Computed values

Compound	Space group	Theory	Remark	Calculated energy difference ΔE (absorption onset minus band gap) [eV]	E_onset (direct absorption, α = 10/μm) [eV]	Direct-transition absorption coefficient α(589 nm) [per μm]	Ideal solar cell efficiency for a 0.5 μm thick absorber with direct absorption only [%]
monoclinic yttrium manganese iron oxide Y2MnFeO6	#14	r2SCAN+U shifted to the HSE06 gap	-	0.39	3.24	0.00	7.9
PtGeSe	Pca21	r2SCAN shifted to the HSE06 gap	-	0.63	1.70	31	15.1
triclinic rubidium silver osmium chloride RbAgOsCl6	#1	r2SCAN+rVV10 shifted to the HSE06 gap	-	0.20	2.47	1.1	26.2
monoclinic barium copper plutonium selenide Ba2Cu2PuSe5	#12	r2SCAN+rVV10 shifted to the HSE06 gap	-	0.39	0.90	12	1.6
Rb2Hg2SnTe4	C2/m	r2SCAN+rVV10 shifted to the HSE06 gap	-	0.48	1.94	11	16.1
orthorhombic thallium(III) sulfide	#36	r2SCAN+rVV10 shifted to the HSE06 gap	-	0.37	2.48	5.2	21.7
rhombohedral silver chloride AgCl3	#166	r2SCAN+rVV10 shifted to the HSE06 gap	-	0.46	2.76	0.81	17.2
LiSbBr4	P2/m	r2SCAN+rVV10 shifted to the HSE06 gap	-	0.36	3.32	0.00	6.4
rhombohedral KGdTeSe	#160	r2SCAN+rVV10 shifted to the HSE06 gap	-	0.34	2.87	0.00	12.7
hexagonal potassium zinc antimonide KZnSb	#194	r2SCAN+rVV10 shifted to the HSE06 gap	-	0.02	1.65	11	32.2
trigonal Dy2GeBr2	#164	r2SCAN+rVV10 shifted to the HSE06 gap	4f levels left out	0.46	0.93	32	7.5
triclinic C11H15ClN4O2	#2	r2SCAN+rVV10 shifted to the HSE06 gap	-	0.01	3.17	0.00	3.2
tetragonal ZnGa2Po4	#111	r2SCAN+rVV10 shifted to the HSE06 gap	-	0.11	1.67	29	13.9
tetragonal magnesium hafnium sulfide Mg2HfS4	#91	r2SCAN shifted to the HSE06 gap	-	0.53	3.70	0.00	3.1
monoclinic Cs2TeS4	#12	r2SCAN+rVV10 shifted to the HSE06 gap	-	0.25	2.54	0.00	12.1
Na2CeP2	P-3m1	r2SCAN shifted to the HSE06 gap	-	0.41	1.89	28	19.6
Ba2AlAmO5	P21	r2SCAN shifted to the HSE06 gap	-	0.01	2.74	0.00	6.6
orthorhombic TlGaSb2O8	#65	r2SCAN shifted to the HSE06 gap	-	0.79	4.00	0.00	5.9
rhombohedral BiSbTe2S	#160	r2SCAN+rVV10 shifted to the HSE06 gap	-	0.39	1.45	53	16.6
rhombohedral TeSe2	#166	r2SCAN+rVV10 shifted to the HSE06 gap	-	0.45	1.24	52	7.2
orthorhombic barium zinc plutonium sulfide Ba2ZnPuS5	#36	r2SCAN+rVV10 shifted to the HSE06 gap	-	0.30	2.95	8.3	22.8
orthorhombic rubidium platinum oxide Rb3PtO2	#58	r2SCAN+rVV10 shifted to the HSE06 gap	-	0.06	1.80	0.78	10.0
monoclinic lanthanum magnesium gold telluride LaMgAuTe3	#11	r2SCAN shifted to the HSE06 gap with spin–orbit coupling	-	0.08	2.02	13	8.2
rhombohedral bismuth scandium sulfide Bi3ScS6	#148	r2SCAN+rVV10 shifted to the HSE06 gap	-	0.22	2.78	0.00	10.9